DFT results

At the r²SCAN+rVV10 level, CuAu-ordered AlGaAs2 [P-4m2] shows a static dielectric constant of 11.6. At the r²SCAN+rVV10 level, BiSb2As [R3m] shows a volume of 29.5 Å³/atom. According to G0W0@r²SCAN, SnAu2Sb [Pmmn] has a lifetime of electrons at 2 eV by G0W0 of 10.3 fs, an inelastic mean free path of electrons at 2 eV by G0W0 of 9.6 nm, an inelastic mean free path of electrons at 5 eV by G0W0 of 1.7 nm, a lifetime of holes at 2 eV by G0W0 of 10.2 fs and an inelastic mean free path of holes at 2 eV by G0W0 of 6.4 nm. According to r²SCAN, RuCuAl3 [P3m1] has a formation energy of -0.46 eV/atom. At the AMSET without the carriers' screening of phonons (r²SCAN's bands fitted to HSE06's, with spin-orbit coupling) level, MgHg2CdTe4 [I-42m] shows a share of polar phonons in the pure crystal's scattering of holes at 300 K of 97 %, a ratio of the best axis's peak power factor with holes at 300 K by AMSET to the worst axis's at that doping of 1.1, a peak power factor with holes at 300 K by AMSET along the best axis of 7.0 μW/(cm K²), a conductivity with 10¹⁹ holes per cm³ at 300 K by AMSET of 49 S/cm and a mobility with 10¹⁹ holes per cm³ at 300 K by AMSET of 30 cm²/(V s). As measured, WO3 (phase not stated) has a band gap of 2.8 eV (indirect, approximate). According to HSE, tungstic oxide [P-3c1] has a computed band gap of 3.29 eV. At the r²SCAN+rVV10 level, ZnGaSnAs3 [P21] shows a computed band gap of 0.42 eV. According to Boltzmann equation in r²SCAN+rVV10, SnIn2CdP4 [I-42m] (temperature: 300) has a mean lattice thermal conductivity in r2SCAN with dispersion forces at 300 K of 26.7 W/(m K), a lattice thermal conductivity in its worst direction at 300 K by the Boltzmann equation in r2SCAN of 26.68 W/(m K), a ratio of the best direction's lattice thermal conductivity to the worst's at 300 K by the Boltzmann equation in r2SCAN of 1.00, a mean width of the phonons, as a share of their frequency, at 300 K by the Boltzmann equation in r2SCAN of 0.37 % and a share of the lattice thermal conductivity that is tunnelling between modes at 300 K by the Boltzmann equation in r2SCAN of 0.30 %.